First-principles data

* bare Ir(111), surface Ir atom (bonded to 9 Ir, and to S of the adsorbate; 0.3 Å above the adsorbate-free surface's top heavy atom) beside reacted SF6 (split into F3S (on Ir) and 3 × F (on Ir)), coverage 0.98 per nm²: r2SCAN+rVV10 (remark: other products may be lower) d$_{min}$(Ir–Ir) 2.75 Å, d$_{max}$(Ir–Ir) 2.86 Å, Ir(surface)-S(adsorbate) bond distance 2.05 Å